Calculated properties

Task: estimate the r2SCAN+rVV10 result for the reaction Hf(hfac)3* + F* → HfF(hfac)3(g) at the added Hf atom (originally bonded to 6 F) on HfF₄(100) with an extra HfF₄ formula unit (lateral cell area of 1.52 nm²) (remark: not checked against measurements; a state may be metastable; crowded by its periodic images).
Answer: energy cost of releasing the etch product from the surface into the gas phase 2.51 eV

Q: What does LAK ΔSCF on r2SCAN geometries give for an O atom (neighbours In at 2.15 Å (which has 6 O), In at 2.18 Å (5 O), In at 2.24 Å (4 O), In at 2.42 Å (5 O); 2.91 Å from the defect) at an O vacancy holding one H (charge +1; as H on metal; the missing O was bonded to 3 In; nearest metals In at 1.9 Å, In at 2.0 Å, In at 2.9 Å, In at 3.6 Å and In at 3.7 Å) in am-In₂O₃ (remark: not checked against measurements; a learned potential made the glass; without the cell's charged background, about 0.2 eV higher per unit of positive charge)?
A: The oxygen 1s core-level binding energy minus its mean value in the film without defects is 0.32 eV.

Task: estimate the r2SCAN+rVV10 result for the band of the antisymmetric deformation of CH3 bonded to N (mixed with the antisymmetric deformation of CH3 bonded to C; scissor of CH2 bonded to C and N; 7 modes per cell) at the reacting site after the step N-H* + Hf(NEtMe)4 → N-Hf(NEtMe)3* + HNEtMe on AlN(10-10) passivated with one NH₂ group on every outermost Al and one H atom on every outermost N (lateral cell size 0.9 nm²) (remark: noisy force constants; the product may have lower forms).
Answer: lowest harmonic normal-mode frequency within the band 1455 1/cm and harmonic wave number of the uppermost mode in the band 1501 1/cm

Task: estimate the harmonic transition-state theory on optB88-vdW//rev-vdW-DF2 result for the reaction Ti(CH3CH(CH3)O)2(NH3)* → Ti(CH3CH(CH3)O)(NH3)* + CH3CH(CH3)O* on N/Ti-terminated TiN(100) (remark: the same calculation in rev-vdW-DF2 missed its lab check on barriers).
Answer: log10(kf/s⁻¹) at 200 °C -3.1, log10(kf/s⁻¹) at 300 °C -0.4, log10(kf/s⁻¹) at 400 °C 1.4 and log₁₀(k_−1/s⁻¹), reverse step, per site with θ = 1 for each reacting adsorbate, T = 300 °C 11.6